{"compound": "CaWO4", "space_group": "P2/c", "expt.": "CaWO4 (I41/a): static permittivity = 10 (ceramic, microwave frequency)", "method": "r2SCAN meta-GGA", "ε_s": 13.7}